Simulation summary

Ni₄O₉Ta₂ (space group P-3c1, No. 165) | r2SCAN+U (remark: without LO-TO splitting) | ω_max(Γ): 801 1/cm
PtS (space group P42/m) | r2SCAN meta-GGA (remark: without LO-TO splitting) | ω_max(Γ): 443 1/cm